First-principles data

Q: What does PET-OMat-S (machine-learned potential) give for Ni2 Si1 Y2 [Immm, #71] (remark: without LO-TO splitting)?
A: The top optical phonon is 330 cm-1.

Task: estimate the LDA+SOC result for Re1 Sn4 [I4/mmm, #139].
Answer: calculated band gap 0.00 eV

Task: estimate the HLE17 result for K3LuBrCl5 [P1] (on the lattice of Rb3LuBrCl5).
Answer: calculated smallest direct gap 6.256 eV

Task: estimate the r²SCAN-L result for Al1 Co1 Ir1 Nb1 [F$\bar{4}$3m, #216].
Answer: net moment 0.50 μB/atom

Task: estimate the HSE12 result for BaSrGe [F-43m].
Answer: mean electron mass 0.91 m_e

Task: estimate the DFT-PBEsol result for Fe1 Pd5 Ru2 [I4/mmm, #139] (remark: not the ground state).
Answer: transverse speed of sound in a polycrystal 2.905 km/s and elastic Debye temperature 401.9 K

Task: estimate the vdW-DF-cx result for BaLaTe2 [R-3m] (+2% biaxial strain in the (0001) plane).
Answer: density of states within about 0.2 eV of the Fermi level 0.509 states/eV per atom, mean Fermi velocity 5.202 10⁵ m/s, energy relative to the unstrained cell 4.580 meV/atom and mean in-plane stress, positive in tension 1.008 GPa

Task: estimate the DFT-HSE06 result for In4 S5 Te1 [C2/m, #12].
Answer: volume 24.6 Å³/atom

Task: estimate the DFT-r2SCAN result for In1 La1 S2 [P6$_{3}$/mmc, #194].
Answer: calculated band gap 1.63 eV

Task: estimate the PET-OMat-S (machine-learned potential) result for Au1 Mn1 Ni1 [I4mm, #107] (remark: not the ground state).
Answer: volume 14.1 Å³/atom

Q: What does DFT-PBEsol give for Al1 As4 B3 [R3m, #160] (using the AlB$_{3}$P$_{4}$ cell parameters)?
A: The density of states within about 0.2 eV of the Fermi level is 0.142 states/eV per atom.

Q: What does DFT-PBEsol give for GeTe$_{2}$ (germanium ditelluride) [P4$_{2}$/mnm, #136]?
A: The volume is 29.7 Å³/atom.

Q: What does N12 give for As1 Ga2 N1 [P3m1, #156] ((11$\bar{2}$0) biaxial strain, ε = +1.5%)?
A: The lowest optical phonon at the zone centre (negative if imaginary) is 53.05 cm⁻¹.

Q: What does DFT (LDA) give for Re1 S3 Te1 V1 [P3m1, #156]?
A: The density of states within about 0.2 eV of the Fermi level is 0.783 states/eV per atom.

Task: estimate the DFT-r2SCAN result for Au2 Hg1 S2 Se2 Si1 [Fmm2, #42] (using the Ag$_{2}$HgSiS$_{2}$Se$_{2}$ cell parameters) (remark: without LO-TO splitting).
Answer: top optical phonon 452 cm-1

Task: estimate the DFT-HSE06 result for MgHfIrAl [F-43m].
Answer: elastic constant C44 118.8 GPa, Poisson's ratio (Hill average) 0.298, longitudinal speed of sound in a polycrystal 4.910 km/s, transverse speed of sound in a polycrystal 2.633 km/s and elastic Debye temperature 346.4 K

Q: What does DFT-HSE06 give for InAl2PAs2 [I-4m2] (-2% uniaxial strain along [110])?
A: The calculated smallest direct gap is 2.011 eV.

Q: What does DFT-PBEsol give for Cu2 S1 Se1 Si1 Te2 Zn1 [Cm, #8]?
A: The lowest optical phonon at the zone centre (negative if imaginary) is 54.66 cm⁻¹.

Q: What does DFT-r2SCAN give for Al1 As3 B2 [I$\bar{4}$m2, #119] (P = 2.5 GPa)?
A: The change in volume is -2.137 %.

Q: What does DFT-HSE06 give for Au1 F1 Ra1 Se1 [P4/nmm, #129]?
A: The lattice constant a is 4.469 Å, the lattice constant c is 9.430 Å, the density is 9.188 g/cm³, the mean distance to the nearest neighbour is 2.749 Å, the shortest distance from Ra to its first shell of neighbours is 2.733 Å and the longest distance from Ra to its first shell of neighbours is 2.733 Å.

Task: estimate the r²SCAN+D3(BJ) result for Cl2 H1 K1 [R$\bar{3}$m, #166].
Answer: energy of formation -1.45 eV/atom

Q: What does PET-OMat-S (machine-learned potential) give for Ca1 Cd2 Te5 Zn2 [R3m, #160]?
A: The elastic constant C11 is 48.13 GPa, the elastic constant C12 is 26.07 GPa, the elastic constant C13 is 21.99 GPa, the elastic constant C33 is 66.54 GPa and the elastic constant C44 is -6.37 GPa.

Task: estimate the PET-OMat-S (machine-learned potential) result for Mo1 Pt6 Ti1 [P4/mmm, #123].
Answer: elastic constant C44 118.8 GPa, Poisson's ratio (Hill average) 0.318, longitudinal speed of sound in a polycrystal 4.531 km/s, transverse speed of sound in a polycrystal 2.341 km/s and elastic Debye temperature 313.0 K

Task: estimate the DFT-r2SCAN result for Mg2 Se1 Te1 [R3m, #160] (remark: without LO-TO splitting).
Answer: top optical phonon 303 cm-1

Task: estimate the PBEsol+SOC result for F6 O2 Rh1 [P$\bar{1}$, #2] (P = 8 GPa).
Answer: largest spin moment on one atom 0.433 μB and largest orbital moment on one atom, in size 0.065 μB

Q: What does DFT-r2SCAN give for orthorhombic perovskite yttrium indate (P = 1.5 GPa)?
A: The lattice constant a is 5.801 Å, the lattice constant b is 8.075 Å, the lattice constant c is 5.470 Å, the density is 6.526 g/cm³, the mean distance to the nearest neighbour is 2.160 Å and the shortest distance from In to its first shell of neighbours is 2.127 Å.

Task: estimate the DFT-r2SCAN result for Co5 Mo1 [Cmmm, #65] (using the MoPd$_{5}$ cell parameters).
Answer: calculated band gap 0.00 eV

Q: What does DFT-PBEsol give for FrRb3Se2 [P-4m2]?
A: The volume is 44.1 Å³/atom.

Task: estimate the rev-vdW-DF2 result for Au2 Ge1 S4 Zn1 [I$\bar{4}$2m, #121] (remark: without LO-TO splitting).
Answer: top optical phonon 328 cm-1

Q: What does DFT-PBEsol give for Ba1 Ca1 [Cmmm, #65]?
A: The density of states within about 0.2 eV of the Fermi level is 1.200 states/eV per atom, the mean Fermi velocity is 3.035 10⁵ m/s and the Drude plasma energy (mean over directions) is 2.756 eV.

Q: What does DFT-PBEsol give for Cl1 F3 N4 Th4 [Cm, #8]?
A: The mean electronic relative permittivity is 4.923 and the long-wavelength refractive index (mean over directions) is 2.219.

Task: estimate the evGW@r²SCAN result for K6Au4BrCl [I4/mmm].
Answer: calculated band gap 1.61 eV